Calculated properties

BaTeO4 (barium tellurate) in #88 was studied in GGA-PBEsol, where its bulk elastic modulus equals 62 GPa.
Within MACE-MPA-0 (machine-learned potential), CaZrSi2 in #38 is found to have a bulk elastic modulus of 81 GPa.
Ti2Pd3Si2 in R3m was studied in PET-OMat-S (machine-learned potential), where its bulk elastic modulus equals 118 GPa.
Within PET-OMat-S (machine-learned potential), FeTeSe in #31 is found to have a bulk elastic modulus of 114 GPa.
Within SevenNet-0 (machine-learned potential), In2GeSiO7 in #8 is found to have a bulk elastic modulus of 134 GPa.
Ba4ICl7 in Pm was studied in DFT-LDA, where its bulk elastic modulus equals 41 GPa.
AuCuSnBi in #156 was studied in GGA-PBE, where its bulk elastic modulus equals 73 GPa.
Within MEAM (force field), MnFeCo in #156 is found to have a bulk elastic modulus of 175 GPa.
In the lab, GaAs (F-43m) shows a bulk modulus of 74.8 GPa (zincblende). zinc-blende GaAs in F-43m was studied in PET-MAD-S 1.6 (machine-learned potential), where its bulk elastic modulus equals 63 GPa.
Within MACE-MPA-0 (machine-learned potential), FeCo2NiPd4 in Pm is found to have a bulk elastic modulus of 176 GPa.
PdPtGeSi in #8 was studied in MACE-MPA-0 (machine-learned potential), where its bulk elastic modulus equals 146 GPa.
Experiment gives HfN (Fm-3m) a bulk modulus of 306 GPa (rock salt, from single-crystal elastic constants). rock-salt HfN in Fm-3m was studied in GGA-PBE, where its bulk elastic modulus equals 270 GPa.
TaNbAsP in #44 was studied in PET-OMAD-S (machine-learned potential), where its bulk elastic modulus equals 177 GPa.
Within PET-MAD-S 1.6 (machine-learned potential), MgZnHF3 in #63 is found to have a bulk elastic modulus of 89 GPa.
Within GGA-PBEsol, RbK2TaO8 in #82 is found to have a bulk elastic modulus of 34 GPa.
Mg2ZnCd3O6 in #8 was studied in SevenNet-l3i5 (machine-learned potential), where its bulk elastic modulus equals 104 GPa.
KNa2Cl3 in #71 was studied in GGA-PBEsol, where its bulk elastic modulus equals 22 GPa.
Within PET-MAD-S 1.6 (machine-learned potential), NaLiTaVO6 in #146 is found to have a bulk elastic modulus of 121 GPa.
Within PET-MAD-S 1.6 (machine-learned potential), ordered HgS0.2Se0.8 in #160 is found to have a bulk elastic modulus of 47 GPa.
Within GGA-PBEsol, PtNiSi in F-43m is found to have a bulk elastic modulus of 209 GPa.
Mg2Cd6Se4Te3S in Cm was studied in MACE-MPA-0+D3(BJ) (machine-learned potential), where its bulk elastic modulus equals 43 GPa.
ordered In0.5Ga0.5Se in #6 was studied in PBE+D3(BJ), where its bulk elastic modulus equals 29 GPa.
Sn2GeSeTe2 in #156 was studied in GGA-PBE, where its bulk elastic modulus equals 31 GPa.
Within PET-MAD-S 1.6+D3(BJ) (machine-learned potential), Ti2N2ClBr in #25 is found to have a bulk elastic modulus of 46 GPa.
YScF6 in Fm-3m was studied in GGA-PBEsol, where its bulk elastic modulus equals 87 GPa.
Within MACE-MPA-0 (machine-learned potential), KNaTaAsO6 in #216 is found to have a bulk elastic modulus of 171 GPa.
Within SevenNet-0 (machine-learned potential), CsK3Ag2Bi2 in #6 is found to have a bulk elastic modulus of 13 GPa.
Within PET-OMat-S+D3(BJ) (machine-learned potential), Ti3Pt3Ge2Si in #119 is found to have a bulk elastic modulus of 165 GPa.
TiW2VO8 in #8 was studied in PET-OMat-S (machine-learned potential), where its bulk elastic modulus equals 159 GPa.
VReB4 in P-6m2 was studied in GGA-PBEsol, where its bulk elastic modulus equals 301 GPa.
Cd3HgZn2Te6 in #1 was studied in Stillinger-Weber (force field), where its bulk elastic modulus equals 46 GPa.
Within DFT-LDA, B4P3N in #8 is found to have a bulk elastic modulus of 199 GPa.